β-trisilicon tetranitride, N monovacancy paired with substitutional Ti on the Si site by DFT-HSE06 => transition level above valence band (+3/+1) 0.32 eV, transition level below conduction band (+3/+1) 5.46 eV, transition level above valence band (+1/0) 1.87 eV, transition level below conduction band (+1/0) 3.91 eV, transition level above valence band (0/-1) 2.83 eV, transition level below conduction band (0/-1) 2.94 eV
ZnAlAsS in R3m, Al on Zn's site by DFT-HSE06 => transition level above valence band (+1/0) 2.24 eV, transition level below conduction band (+1/0) 0.03 eV